First-principles data

Calculations on the homogeneous gas-phase protolytic reaction between VOCl3 and H2O2 producing VO(OOH)Cl2 and HCl with PW6B95-D3(BJ)//ωB97X-D3(BJ) (remark: the same calculation in ωB97M-V missed its lab check on transition metals' reaction enthalpies) yield a 298 K reaction enthalpy of -3.3 kJ mol⁻¹.

Calculations on the gas-phase reaction Nb((CH3)3CN)(N(CH3)2)3 + N2H4 → Nb((CH3)3CNH)(N(CH3)2)3(NH2NH) with ωB97M-V//ωB97X-D3(BJ) (remark: not checked against measurements) yield a 298 K reaction enthalpy of -37.0 kJ mol⁻¹, a Gibbs free energy of reaction at 100 °C and 1 bar of 36.5 kJ mol⁻¹, a Gibbs free energy of reaction at 200 °C and 1 bar of 55.3 kJ mol⁻¹, a Gibbs free energy of reaction at 300 °C and 1 bar of 73.7 kJ mol⁻¹ and a Gibbs free energy of reaction at 400 °C and 1 bar of 91.7 kJ mol⁻¹.

Calculations on the gas-phase insertion reaction of SiHCl with AlH(CH3)2 giving Al(SiH2Cl)(CH3)2 with CCSD(T)//ωB97X-D3(BJ) yield a 298 K reaction enthalpy of -187.0 kJ mol⁻¹.

Calculations on the homogeneous gas-phase protolytic reaction between Nb(OH)2Cl3 and H2O producing Nb(OH)3Cl2 and HCl with CCSD(T)//ωB97X-D3(BJ) (remark: the same calculation in ωB97M-V missed its lab check on transition metals' reaction enthalpies) yield a 298 K reaction enthalpy of 4.2 kJ mol⁻¹.

With PBE0-D3(BJ)//ωB97X-D3(BJ), we obtain for the gas-phase ligand exchange Si(OCH3)4 + SiH3N(CH3)2 → Si(N(CH3)2)(OCH3)3 + SiH3OCH3 (remark: not checked against measurements) a 298 K reaction enthalpy of 5.9 kJ mol⁻¹.

Calculations on the gas-phase abstraction MoHCp(CO)3 + NH2 → MoCp(CO)3 + NH3 with PBE0-D3(BJ)//ωB97X-D3(BJ) (remark: the same calculation in ωB97M-V missed its lab check on transition metals' reaction enthalpies) yield a 298 K reaction enthalpy of -156.7 kJ mol⁻¹.

Calculations on the gas-phase oxidative addition Ir(acac)(cod) + CH3CH2I -> Ir(C2H5)(acac)(cod)I (acac = acetylacetonate, cod = 1,5-cyclooctadiene) (acac: acetylacetonate, cod: 1,5-cyclooctadiene) with r2SCAN-D4//ωB97X-D3(BJ) (remark: the same calculation in ωB97M-V missed its lab check on transition metals' reaction enthalpies) yield a 298 K reaction enthalpy of -53.2 kJ mol⁻¹.

With PBE0-D3(BJ), we obtain for the gas-phase reaction Zn(C2H5)2 → Zn(C2H5) + C2H5 (remark: not checked against measurements) a ΔH_298K of reaction of 260.3 kJ mol⁻¹ and a ΔS_rxn (298 K, 1 bar) of 179 J/(mol K).

With PW6B95-D3(BJ)//ωB97X-D3(BJ), we obtain for gas-phase protolytic ligand exchange between TaI5 and (CH3)3CNH2 forming Ta((CH3)3CNH)I4 and HI (remark: the same calculation in ωB97M-V missed its lab check on transition metals' reaction enthalpies) a 298 K reaction enthalpy of 7.4 kJ mol⁻¹.

With PBE0-D3(BJ)//ωB97X-D3(BJ), we obtain for the gas-phase protolysis RuO(OH)2F2 + H2O → RuO(OH)3F + HF (remark: the same calculation in ωB97M-V missed its lab check on transition metals' reaction enthalpies) a 298 K reaction enthalpy of -21.7 kJ mol⁻¹.

With r2SCAN-D4//ωB97X-D3(BJ), we obtain for the gas-phase addition WO2Cl2 + H2S → WO(OH)(SH)Cl2 (remark: not checked against measurements) a 298 K reaction enthalpy of -18.7 kJ mol⁻¹.

With ωB97M-V//ωB97X-D3(BJ), we obtain for the homogeneous gas-phase protolytic reaction between ScCl3 and HBr producing ScBrCl2 and HCl (remark: this method missed its lab check on transition metals' reaction enthalpies) a 298 K reaction enthalpy of 0.0 kJ mol⁻¹, a Gibbs free energy of reaction at 100 °C and 1 bar of -2.5 kJ mol⁻¹, a Gibbs free energy of reaction at 200 °C and 1 bar of -3.1 kJ mol⁻¹, a Gibbs free energy of reaction at 300 °C and 1 bar of -3.6 kJ mol⁻¹ and a Gibbs free energy of reaction at 400 °C and 1 bar of -4.2 kJ mol⁻¹.

With PW6B95-D3(BJ)//ωB97X-D3(BJ), we obtain for the gas-phase abstraction Al(CH3CH(CH3)O)(CH3)2 + NH2 -> Al(CH3C(CH3)O)(CH3)2 + NH3 a 298 K reaction enthalpy of -68.4 kJ mol⁻¹.

With r2SCAN-D4//ωB97X-D3(BJ), we obtain for the gas-phase ligand exchange WO2Cl2 + BBr3 → WO2BrCl + BBr2Cl (remark: not checked against measurements) a 298 K reaction enthalpy of -12.8 kJ mol⁻¹.

Calculations on the gas-phase ligand exchange TiHBr3 + SiH4 → TiH2Br2 + SiH3Br with PBE0-D3(BJ)//ωB97X-D3(BJ) (remark: not checked against measurements) yield a 298 K reaction enthalpy of 116.0 kJ mol⁻¹.

Calculations on the gas-phase ligand exchange Ru(CH3)Cp(CO)2 + GeH4 → RuHCp(CO)2 + GeH3CH3 with PW6B95-D3(BJ)//ωB97X-D3(BJ) (remark: not checked against measurements) yield a 298 K reaction enthalpy of -54.0 kJ mol⁻¹.